DFT results

r2SCAN on r2SCAN+rVV10 geometries run on (OH + H)/Si₀.₅Ge₀.₅(100) (Si–OH and Ge–H on each dimer, alternate sides of the row), surface O atom (bonded to H, and to Al of the adsorbate; accepting an H bond from O; 0.6 Å above the adsorbate-free surface's top heavy atom) beside reacted AlMe3 (split into C2H7AlO (with OH from the slab, with no bond to the surface) and CH3 (on Si)), coverage 0.82 per nm² (remark: one random arrangement of the alloy; other products may be lower) finished: ground-state Bader charge of O = -1.43 e, Bader charge on core-ionised O, counting the hole's positive charge = -0.86 e
r²SCAN run on HfZrO4 (Pc), N on O's site next to Ta on Hf's site, polar orthorhombic phase, Hf and Zr in alternate (001) planes, charge +2, on the O site with 2 Hf at 2.04 to 2.13 Å and 1 Zr at 2.17 Å finished: Bader partial charge q on one oxygen atom lying 1.4 Å from the defect center = -0.90 e, Bader partial charge q on one oxygen atom lying 2.1 Å from the defect center = -1.29 e, Bader partial charge q on one oxygen atom lying 2.2 Å from the defect center = -1.29 e, Bader partial charge q on one oxygen atom lying 2.5 Å from the defect center = -1.30 e, Bader partial charge q on one oxygen atom lying 2.7 Å from the defect center = -1.32 e, Bader partial charge q on one zirconium atom lying 2.8 Å from the defect center = 2.65 e
r²SCAN run on monoclinic ZrO₂, Ga(Zr)–Hf(Zr) pair, charge -1 finished: Bader partial charge q on one oxygen atom lying 3.1 Å from the defect center = -1.35 e, Bader partial charge q on one zirconium atom lying 3.2 Å from the defect center = 2.66 e, Bader partial charge q on one zirconium atom lying 3.3 Å from the defect center = 2.66 e, average Bader charge of 2 O atoms 3.3 Å from the defect center = -1.35 e, Bader partial charge q on one oxygen atom lying 3.7 Å from the defect center = -1.37 e, Bader partial charge q on one oxygen atom lying 4.2 Å from the defect center = -1.31 e
r2SCAN on r2SCAN+rVV10 geometries run on hydroxylated wurtzite ZnO(101̄0) with 3.0 terminal OH, 3.0 bridging OH and 3.0 H₂O per nm², surface O atom (bonded to Zn, and to W of the adsorbate; 0.2 Å above the adsorbate-free surface's top heavy atom) beside the adsorbed product of the step O-H* + WF6 → O-WF5* + HF, coverage 0.75 per nm² (remark: the product may have lower forms) finished: ground-state Bader charge of O = -1.01 e
r²SCAN run on sapphire (Al₂O₃), Si(Al)–Zn(Al) pair, charge 0 finished: average Bader charge of 3 O atoms 1.5 Å from the defect center = -1.64 e, average Bader charge of 3 O atoms 2.7 Å from the defect center = -1.59 e, average Bader charge of 2 Al atoms 2.8 Å from the defect center = 2.53 e, average Bader charge of 3 O atoms 2.8 Å from the defect center = -1.67 e, average Bader charge of 3 Al atoms 3.0 Å from the defect center = 2.52 e, average Bader charge of 2 O atoms 4.6 Å from the defect center = -1.68 e
r2SCAN on r2SCAN+rVV10 geometries run on bare monoclinic HfO2(001), surface O atom (bonded to 2 Hf; level with the adsorbate-free surface's top heavy atom) beside intact adsorbed iPrOH, coverage 0.95 per nm² (remark: the surface is metastable, as it has a lower form; at best metastable, as a reacted form is lower; a bond of the surface opens) finished: ground-state Bader charge of O = -1.24 e, Bader charge on core-ionised O, counting the hole's positive charge = -0.74 e
r2SCAN on r2SCAN+rVV10 geometries run on TiN(111), with a full layer of NH in the places of the next N, O atom (in HO2; bonded to H and O, and to Ti of the surface; donating an H bond to N) of reacted O3 (split into HO2 (with H from the slab, on Ti) and O (on Ti)), coverage 1.08 per nm² (remark: an idealized termination; other products may be lower) finished: ground-state Bader charge of O = -0.71 e, Bader charge on core-ionised O, counting the hole's positive charge = -0.52 e, increase in the adsorbate's Bader electron population with the core hole (an overestimate of the charge transfer) = 0.64
r²SCAN run on C-type Y₂O₃, point defect Zr(Y), charge -1, on the Y site with 6 O at 2.25 to 2.33 Å, atom: O with 3 Y at 2.19 to 2.28 Å and 1 Zr at 2.74 Å, 2.7 Å from the defect finished: ground-state Bader charge of O = -1.45 e, Bader charge difference Δq of O (defective minus pristine crystal) = 0.02 e
r²SCAN run on excess oxygen atom in a-Ti₃₈B₂₅N₃₇, in one cell, at the most stable site, with nearby atoms Ti 1.98, Ti 2.00, Ti 2.04, Ti 2.15 Å away (remark: a most stable site has a host atom moved to another place, and a lower one may have been missed; a learned potential made the glass) finished: atoms-in-molecules (AIM) net charge on the O atom = -1.32 e, approximate partial molar volume of oxygen (per atom) = 4.5 Å^3, maximum host-atom displacement (N atom) = 2.73 Å
r2SCAN on r2SCAN+rVV10 geometries run on rutile SnO₂(110) bearing terminal and bridging OH at 4.7 and 4.7 nm⁻² respectively, O atom (in C2H3O2; bonded to C; accepting an H bond from O) of the adsorbed product of the step OH* + AcOH → OAc* + H2O, coverage 0.78 per nm² (remark: the product may have lower forms) finished: ground-state Bader charge of O = -1.22 e, Bader charge on core-ionised O, counting the hole's positive charge = -0.69 e, increase in the adsorbate's Bader electron population with the core hole (an overestimate of the charge transfer) = 0.19
r²SCAN run on excess oxygen atom in a-Ta₅₀N₃₂O₁₈, in one cell, at the most stable site, with nearby atoms Ta 2.05, Ta 2.12, Ta 2.14, Ta 2.21 Å away (remark: a most stable site has a host atom moved to another place, and a lower one may have been missed; a learned potential made the glass) finished: atoms-in-molecules (AIM) net charge on the O atom = -1.30 e, approximate partial molar volume of oxygen (per atom) = 3.1 Å^3, maximum host-atom displacement (N atom) = 2.83 Å
r²SCAN run on GaP, Cd(Ga)–O(P) pair, charge 0, atom: O with 3 Ga at 2.06 Å and 1 Cd at 2.59 Å, part of the defect finished: ground-state Bader charge of O = -1.18 e